Compound  Space group  Theory  Result
CaBi2Ta2O9  Cmc21  G0W0 from r2SCAN (with r2SCAN's spin-orbit coupling added)  computed Eg^dir (G0W0+SOC) 4.66 eV; computed direct QP gap minus fundamental QP gap (G_0W_0, SOC included) 0.03 eV
orthorhombic ZnSiN2  Pna21  HSE06  computed direct band gap 5.23 eV
Ca-Pd-Al compound Ca2Pd2Al  C2/c, #15  r²SCAN  minimum over directions of the phonon-limited resistivity ρ at 300 K (r2SCAN, with SOC correction if any) 10.67 μΩ·cm
Ni2NaIO6  R3, #146  r2SCAN+U  magnetic moment per atom 0.0 Bohr magnetons per atom